compound  symmetry  case  method  remark  result
Hg7Ge5F18  P321  -  r2SCAN+D4  -  average volume per atom 16.9 Å^3/atom
tetragonal O6Rh2W  P42/mnm  -  r2SCAN+U  -  shear modulus 91 GPa; E-modulus 243 GPa
rhombohedral AlGeSe  R-3m  -  HSE06 with spin-orbit coupling  -  E_g,dir − E_g (HSE06+SOC) 0.06 eV; spin–orbit lowering of the HSE06 gap E_g 0.11 eV
tetragonal CuSTl  P4/nmm  -  HSE06 hybrid DFT  -  computed energy band gap 0.79 eV
Sn17Ge2  P1  -  HSE06 hybrid DFT  -  computed direct gap E_g^dir 0.46 eV
NdB3O6  Pbcn  -  HSE06 hybrid DFT  4f levels left out  computed energy band gap 7.21 eV
monoclinic MgO6PbSi2  C2/c  -  r2SCAN meta-GGA  -  density ρ 5.39 g/cc; energy above the convex hull of competing phases 12 meV/atom; crystal binding energy relative to isolated atoms 5.80 eV atom⁻¹
monoclinic BLiS3Zn  Cc  -  r2SCAN meta-GGA  -  density ρ 2.74 g/cc; energy above the convex hull of competing phases 64 meV/atom; crystal binding energy relative to isolated atoms 3.89 eV atom⁻¹
rhombohedral B3BiC3Lu2Pt  R3  -  r2SCAN meta-GGA  -  formation energy from the elements -0.49 eV atom⁻¹
HfTaNi  P4/mbm  -  r2SCAN meta-GGA  -  magnetization M 0.00 μB per atom
rhombohedral Co3Ni2  R-3m  -  r2SCAN meta-GGA  -  formation energy from the elements 0.01 eV atom⁻¹
cubic Ge2K2O3  I213  -  r2SCAN+rVV10  -  density ρ 3.59 g/cc; energy above the convex hull of competing phases 52 meV/atom; crystal binding energy relative to isolated atoms 4.27 eV atom⁻¹
tetragonal BaSe4SnTl2  P-421c  -  r2SCAN+rVV10  -  density ρ 6.72 g/cc; energy above the convex hull of competing phases 9 meV/atom; crystal binding energy relative to isolated atoms 3.62 eV atom⁻¹
rhombohedral AsKLiNa  R3m  temperature: 300  HSE06 hybrid DFT  -  highest principal lattice thermal conductivity at 300 K from the Peierls–Boltzmann equation with the HSE06 hybrid functional 1.68 W/m-K; HSE06-BTE average κ_lat at 300 K with no isotope scattering 1.38 W/m-K; four-phonon scattering rate normalized to the total rate for heat-carrying phonons at 300 K (BTE at the HSE06 level) 16.3 %; cutoff MFP giving half of the total lattice thermal conductivity at 300 K by the BTE with the HSE06 hybrid functional 21.3 nm; κ_L along a at 300 K (HSE06, BTE) 1.68 W/m-K; κ_lat along the b axis at 300 K from the phonon Boltzmann equation in HSE06 1.68 W/m-K
monoclinic BBe2O6V  C2  -  r2SCAN, from the elastic constants  -  polycrystalline longitudinal sound velocity 8.55 km/s; transverse elastic wave velocity v_t of the polycrystalline material 4.98 km/s; Debye temperature θ_D calculated from elastic constants 787 K
trigonal Cs3NdO6Sb2  P-3m1  -  r2SCAN meta-GGA  -  density ρ 5.27 g/cc; energy above the convex hull of competing phases -36 meV/atom